DFT results

| Formula | Method | Mo-P distance to the leaving ligand in the reactant [Å] | Total Wiberg-Mayer bond order to the leaving ligand | Relaxed force constant of the bond that breaks [N/m] | Bader charge on the leaving ligand in the reactant [e] | Electronic dissociation energy to unrelaxed fragments [kJ/mol] |
|---|---|---|---|---|---|---|
| gas-phase reaction MoCl4(PMe3)2 → MoCl4(PMe3) + PMe3 | PBE0-D3(BJ) | 2.543 | 0.48 | 119 | 0.27 | 200 |